DFT results

- diamond cubic Si (Fd-3m), Se on Si's site, charge +2, atom: Se with 4 Si at 2.51 Å, part of the defect: r2SCAN ΔSCF (remark: such values missed their lab check, which had only other elements; one k-point can split like atoms by about 0.3 eV; less sure, as charge may have moved towards the hole) Se 3d XPS chemical shift vs. Se on the Si site (q = 0) 1.36 eV, final-state contribution to the Se 3d core-level shift relative to Se on the Si site in charge state 0 0.11 eV
- amorphous HfO2 on monolayer WSe2, Se atom (bonded to 3 W at 2.52 to 2.56 Å; 3.0 Å from the defect's centre; 1.8 Å into the monolayer WSe2 from the interface) at a Se vacancy (charge -2; 1.6 Å into the monolayer WSe2 from the interface) in a stack: r2SCAN ΔSCF on HSE06+D3(BJ) geometries (remark: atoms' shifts narrowly missed their lab check; one small model of the interface) core-level Se 3d binding-energy shift (relative to the mean line inside the monolayer WSe2 without the defect) -0.72 eV
- 2H-Se<sub>2</sub>W, V<sub>Se</sub>–H<sub>i</sub> center, 2H polytype, at the measured lattice, charge +1, atom: Se with 3 W at 2.51 to 2.53 Å, 4.2 Å from the defect: HSE06 ΔSCF on r2SCAN geometries (remark: such values missed their lab check, which had only other elements) Se 3d BE shift vs. pristine crystal 0.49 eV
- amorphous Al<sub>2</sub>O<sub>3</sub> film on a monolayer of WSe<sub>2</sub>, Se atom (bonded to 3 W at 2.52 Å; 1.6 Å into the monolayer WSe2 from the interface) in a stack: HSE06 ΔSCF on HSE06+D3(BJ) geometries (remark: atoms' shifts narrowly missed their lab check; one small model of the interface) core-level Se 3d binding-energy shift (relative to the mean line inside the monolayer WSe2) 0.01 eV